Computed values

Formula & Symmetry & Theory & Result & observed \\
\hline
Sc4MgO & C2/c & r2SCAN & C$_{44}$ 43.8 GPa; C$_{55}$ 38.8 GPa; C$_{66}$ 29.9 GPa; C$_{15}$ -9.9 GPa; C$_{25}$ 7.0 GPa; C$_{35}$ -7.7 GPa & - \\
CoMg$_{30}$O$_{32}$V & #123 & r²SCAN+U & number of 3d electrons per cobalt atom in filled states 7.2; centroid of the occupied Co 3d PDOS (E$_{VBM}$ = 0) -4.59 eV; number of 3d electrons per vanadium atom in filled states 3.6; centroid of the occupied V 3d PDOS (E$_{VBM}$ = 0) -1.07 eV; number of 2p electrons per oxygen atom in filled states 5.5; centroid of the occupied O 2p PDOS (E$_{VBM}$ = 0) -4.86 eV & - \\
Ca$_2$HgS$_6$U & #146 & r²SCAN+rVV10 & volume 25.6 Å^3/atom & - \\
GeSe & Imm2 & r²SCAN+rVV10 shifted to the HSE06 gap & long-wavelength index of refraction 3.49; clamped-ion dielectric permittivity ε(∞) 12.2; refractive index at a wavelength of 589 nm 4.26; birefringence in the long-wavelength limit 0.350; Δn(589 nm) 0.555; absorption threshold for vertical transitions at α = 1 μm⁻¹ 1.54 eV & GeSe (Pnma): refractive index 4.25 (at 589 nm) \\
AgCaGa$_6$ & #123 & r2SCAN & calculated electronic band gap 0.00 eV & - \\
Mg30ZnCoO32 & P4/mmm & HSE06 & calculated electronic band gap 4.71 eV & - \\
Na6MnCl8 & Fm-3m & r²SCAN+U & mean net atomic charge of Na from Bader analysis 0.88 e; mean net atomic charge of Mn from Bader analysis 1.45 e; mean net atomic charge of Cl from Bader analysis -0.84 e & - \\
Au$_5$CaIn & #119 & r2SCAN & average imaginary part of the interband relative permittivity (800–2500 nm) 43 & - \\
Ca$_2$N$_3$P & #64 & r2SCAN & K/G 1.70; longitudinal acoustic velocity 8.29 km/s; shear sound velocity 4.76 km/s; v$_m$ 5.29 km/s; Debye temp. 678 K; minimum phonon thermal conductivity 1.8 W/(m K) & - \\
Ca2PtGa3 & P63/mmc & r2SCAN & number of 5d electrons per platinum atom in filled states 9.0; platinum 5d band centre (filled states only, Fermi level at zero) -3.71 eV; number of 4s electrons per gallium atom in filled states 1.2; gallium 4s band centre (filled states only, Fermi level at zero) -6.60 eV; number of 4p electrons per gallium atom in filled states 2.6; gallium 4p band centre (filled states only, Fermi level at zero) -3.06 eV & - \\
Mg4ZrPt15 & P4/mmm & r2SCAN & N(E$_F$) 0.82 per eV per atom & - \\
Li$_2$NpS$_4$Sc & #10 & r2SCAN & electric field gradient (EFG) V$_{zz}$ at scandium nuclei -0.81 ×10²¹ V/m²; EFG asymmetry parameter η at the Sc site 0.80; absolute value of the nuclear quadrupole coupling constant of scandium 4.30 MHz; maximum scandium nuclear quadrupole resonance (NQR) frequency 0.858 MHz & - \\
Al$_4$Au$_3$Ba$_2$Ga & #115 & r2SCAN & interband ε$_2$ at 3 eV 9.5; interband ε$_2$ at 5 eV 6.0 & - \\
ScNiRhAl & F-43m & r2SCAN & interband ε$_2$ at 3 eV 11; interband ε$_2$ at 5 eV 12 & - \\
BiSn & #119 & r²SCAN+rVV10 & mean Sn Bader volume 28.6 Å^3; mean Bi Bader volume 32.1 Å^3 & - \\
AgBi$_2$Cs$_3$K$_2$ & #166 & HSE06 & calculated direct gap E$_g$^dir 1.48 eV; calculated E$_g$ (with SOC) 0.64 eV; calculated spin-orbit-corrected direct band-gap energy 1.05 eV & - \\